DFT results

| Compound | System | Method | Ge 4p component of the MO hosting the attached electron after anion rearrangement [%] | O 2p component of the MO hosting the attached electron after anion rearrangement [%] | rms radius of the added electron's orbital after rearrangement of the anion [angstrom] |
|---|---|---|---|---|---|
| gaseous Ge(dmamp) | name: (1-dimethylamino-2-methyl-2-propoxo)germanium | ωB97M-V//ωB97X-D3(BJ) | 90 | 7 | 2.1 |